We ran B3LYP-D4/C-PCM on the first intermediate in the aqueous oxidation of the Si-P bond of SiH2(OH)-PH2 (a cluster model of phosphorus-doped silicon) by H2O2 (3 further explicit waters, etchant at 1 mol/L, multistep oxidation; at this point: adduct) and found that its internuclear distance of the scissile Si–P bond to the leaving group is 2.305 Å.

When the first transition state in the aqueous cleavage of the Si-P bond of SiH2(OH)-PH2 (a cluster model of phosphorus-doped silicon) by water (3 further explicit waters, in pure water, associative path; at this point: Si-O forms and 3 H transfers) is calculated with B3LYP-D4/C-PCM, the internuclear distance of the scissile Si–P bond to the leaving group is 2.300 Å, the modulus of the imaginary frequency ωi is 514 cm⁻¹, the incipient Si–O bond length is 1.785 Å and the entering group–reaction centre–leaving group angle is 92 deg.